r2SCAN gives lithium metatantalate (LiTaO3) (R3c, rhombohedral) (structure type LiNbO3, uniaxial strain ⊥ (0001), laterally clamped) a bond distance r_Ta–O (bond with the largest elongation, ε_tensile = 0%) of 2.068 Å, a bond distance r_Ta–O (bond with the largest elongation, ε_tensile = 1.2%) of 2.079 Å, a bond distance r_Ta–O (bond with the largest elongation, ε_tensile = 3%) of 2.098 Å, a bond distance r_Ta–O (bond with the largest elongation, ε_tensile = 6%) of 2.139 Å and a bond distance r_Ta–O (bond with the largest elongation, ε_tensile = 9%) of 2.187 Å.